[LAK on r2SCAN geometries] GaN (space group P63mc) with 2.08% O occupancy of the N sites (9.2×10²⁰ O atoms per cm³), without spin-orbit coupling, periodic arrangement of neutral dopant atoms, undoped bulk r2SCAN cell dimensions (remark: not checked against measurements): root-mean-square matrix element for electron scattering by dopants, multiplied by the cell volume, at wavevector transfer 0.61 Å⁻¹ and 1.21 eV from the band edge = 120 eV Å³
[HSE06 on r2SCAN geometries] cubic In₂O₃ (space group Ia-3) in which Y replaces 3.12% of the In atoms (9.5×10²⁰ cm⁻³), ordered array of neutral impurities, 6 nearest-neighbor O, pure host's r2SCAN lattice, local symmetry 2, spin-orbit coupling neglected (remark: not checked against measurements; another form is close in energy, and other methods may prefer it): root-mean-square matrix element for electron scattering by dopants, multiplied by the cell volume, at wavevector transfer 0.62 Å⁻¹ and 1.21 eV from the band edge = 51 eV Å³
[HSE06 on r2SCAN geometries] ZnO:Ti (P63mc, [Ti] = 2.6×10²¹ cm⁻³, 6.25% of Zn sites), without spin-orbit coupling, periodic arrangement of neutral dopant atoms, undoped bulk r2SCAN cell dimensions (remark: not checked against measurements): root-mean-square matrix element for electron scattering by dopants, multiplied by the cell volume, at wavevector transfer 0.60 Å⁻¹ and 1.05 eV from the band edge = 18 eV Å³
[LAK on r2SCAN geometries] Al-doped InGaZnO₄ (R3m, 25% of Zn sites substituted, 3.1×10²¹ cm⁻³), layered Ga/Zn ordering, periodically repeated neutral impurities, r2SCAN lattice of the pure host crystal, spin-orbit coupling not included (remark: not checked against measurements): root-mean-square matrix element for electron scattering by dopants, multiplied by the cell volume, at wavevector transfer 1.12 Å⁻¹ and 2.69 eV from the band edge = 6 eV Å³
[LAK on r2SCAN geometries] InGaZnO4 (R3m) with W on 11.1% of the In sites (1.4×10²¹ cm⁻³), crystal with Ga and Zn in separate layers, periodic array of neutral dopants, at the undoped r2SCAN lattice, site symmetry m, no spin-orbit coupling (remark: not checked against measurements; dopant states pin the Fermi level, so the carrier count is an estimate): root-mean-square matrix element for electron scattering by dopants, multiplied by the cell volume, at wavevector transfer 0.73 Å⁻¹ and 1.51 eV from the band edge = 43 eV Å³
[HSE06 on r2SCAN geometries] F-43m InAs containing 6.6×10²⁰ cm⁻³ of S_As defects (3.7% of As sites), periodic doping, neutral charge state, lattice vectors held at pristine r2SCAN+rVV10 values, SOC off (remark: not checked against measurements): root-mean-square matrix element for electron scattering by dopants, multiplied by the cell volume, at wavevector transfer 0.60 Å⁻¹ and 1.21 eV from the band edge = 150 eV Å³
[LAK on r2SCAN geometries] 4H-SiC (P63mc) doped with 7.6×10²⁰ cm⁻³ Sn (1.56% of the C sublattice), ordered array of neutral impurities on hexagonal (h) sites, 4 nearest-neighbor Si, pure host's r2SCAN lattice, local symmetry 3m, spin-orbit coupling neglected (remark: not checked against measurements; another form is close in energy, and other methods may prefer it): root-mean-square matrix element for electron scattering by dopants, multiplied by the cell volume, at wavevector transfer 1.18 Å⁻¹ and 0.00 eV from the band edge = 120 eV Å³
[DFT-r2SCAN] ZnO:H (P63mc, [H] = 1.2×10²¹ cm⁻³, 2.78% of O sites), neutral dopants in a periodic supercell, lattice constants fixed at the undoped r2SCAN values, 3m site symmetry, without SOC (remark: not checked against measurements; another form is close in energy, and other methods may prefer it): root-mean-square matrix element for electron scattering by dopants, multiplied by the cell volume, at wavevector transfer 0.60 Å⁻¹ and 1.05 eV from the band edge = 150 eV Å³